DFT results

Zr₂HfSiC₄ in #156, (112̄0)-plane biaxial strain: +0.75% | r2SCAN meta-GGA (remark: doubtful) | static dielectric constant: 19